r2SCAN+U+rVV10 run on MnSn2I6 [P-31m] finished: largest spin magnetic moment in an atom-centered sphere = 4.64 μ_B
r2SCAN run on cubic HfRuZn4 [F-43m, No. 216] finished: incompressibility = 161 GPa